monoclinic RbK2Ag3C6 (C2/m) by PBEsol => electron effective mass 0.59 m_0